First-principles data

| Compound | System | Theory | Remark | Result |
|---|---|---|---|---|
| N2O adsorbed on hydroxylated monoclinic HfO2(001), with 7.6 bridging OH per nm² | coverage 0.95 per nm², intact | r²SCAN+rVV10 | - | shortest bond length between an O atom of the adsorbate and an Hf atom of the surface 2.59 Å; largest-magnitude change in N-N bond length on adsorption (signed) -0.007 Å; largest adsorption-induced change in N-O bond length 0.007 Å |
| hydroxylated α-cristobalite SiO₂(101) (single silanols, 4.9 OH/nm²) | reaction O-SiH2(NEt2)* + N2H4 → O-SiH2(NHNH2)* + HNEt2 (co-reactant's ligand exchange; following O-H* + SiH2(NEt2)2 → O-SiH2(NEt2)* + HNEt2; the grafted Si is bonded to one O of the surface), 1.63 nm² cell | transition-state theory on RPBE//r²SCAN+rVV10 | r2SCAN+rVV10 missed its lab check on barriers; a higher saddle may lie on the way | log10 of the rate constant (s⁻¹) for reaction from the adsorbed state at 300 °C 1.9; log10 of the rate constant (s⁻¹) for reaction from the adsorbed state at 400 °C 3.3 |